Task: estimate the DFT-r2SCAN result for the monoclinic Zr₄CO (001) surface in P2/m, no. 10 (half a layer of O termination above Zr).
Answer: displacement of surface oxygen atoms away from the middle of the slab -0.17 Å

Q: What does DFT-r2SCAN give for the (001) surface of Dy2Mo3Si4 in P21/c (ending in half a plane of Mo over Dy)?
A: The displacement of surface molybdenum atoms away from the middle of the slab is -0.31 Å.

Task: estimate the DFT-r2SCAN result for the cubic manganese gallium nitride (111) surface in Pm3̄m, no. 221 (half a layer of N termination above Mn₃Ga).
Answer: displacement of surface nitrogen atoms away from the middle of the slab -0.19 Å

Q: What does DFT-r2SCAN give for the monoclinic K₂Zn₂Si₈O₁₉ (201̄) surface in C2, no. 5 (O termination above Zn and O)?
A: The displacement of surface oxygen atoms away from the middle of the slab is -0.27 Å.

Task: estimate the DFT-r2SCAN result for the (001) surface of YFeSi2 in P21/m (ending in Si over Y).
Answer: displacement of surface silicon atoms away from the middle of the slab -0.13 Å

Task: estimate the DFT-r2SCAN result for the (001) surface of BaPb in Cmcm (ending in half a plane of BaPb over BaPb).
Answer: displacement of surface barium atoms away from the middle of the slab -0.13 Å and displacement of surface lead atoms away from the middle of the slab -0.23 Å

Q: What does r2SCAN+rVV10 give for the hexagonal Ho₅Sb₃ (101̄1) surface in P6₃/mcm, no. 193 (half a layer of Ho termination above Sb)?
A: The displacement of surface holmium atoms away from the middle of the slab is -0.33 Å.

Q: What does DFT-r2SCAN give for the tetragonal YbAu₂Si₂ (001) surface in I4/mmm, no. 139 (half a layer of Au termination above Si)?
A: The displacement of surface gold atoms away from the middle of the slab is -0.52 Å.

Task: estimate the DFT-r2SCAN result for the antiperovskite Sc₃AlC (111) surface (half a layer of C termination above Sc₃Al).
Answer: displacement of surface carbon atoms away from the middle of the slab -0.28 Å

Q: What does DFT-r2SCAN give for the (101) surface of Ca5MgZn2 in I4/mcm (ending in half a plane of Ca over Ca and Zn)?
A: The displacement of surface calcium atoms away from the middle of the slab is -0.17 Å.

Q: What does r2SCAN+rVV10 give for the monoclinic Sb₃AsSe₆ (102̄) surface in P2₁/m, no. 11 (Se termination above Se and SbAsSe₃)?
A: The displacement of surface selenium atoms away from the middle of the slab is 0.18 Å.

Task: estimate the DFT-r2SCAN result for the orthorhombic Lu₃Cu₄Si₄ (121) surface in Immm, no. 71 (Cu termination above Si).
Answer: displacement of surface copper atoms away from the middle of the slab -0.23 Å

Q: What does DFT-r2SCAN give for the (001) surface of triclinic CuWO4 in P-1 (ending in O over CuO)?
A: The displacement of surface oxygen atoms away from the middle of the slab is -0.09 Å.

Task: estimate the DFT-r2SCAN result for the monoclinic Li₄Ca₂MgSi₂N₆ (001) surface in C2/m, no. 12 (Li₂Si termination above N).
Answer: displacement of surface silicon atoms away from the middle of the slab -0.24 Å and displacement of surface lithium atoms away from the middle of the slab 0.14 Å

Q: What does DFT-r2SCAN give for the monoclinic sodium ditellurite (100) surface in C2/c, no. 15 (O termination above NaO)?
A: The displacement of surface oxygen atoms away from the middle of the slab is 0.04 Å.

Q: What does r2SCAN+U give for the trigonal NiInGaF₆ (112̄0) surface in P312, no. 149 (F termination above F)?
A: The displacement of surface fluorine atoms away from the middle of the slab is -0.15 Å.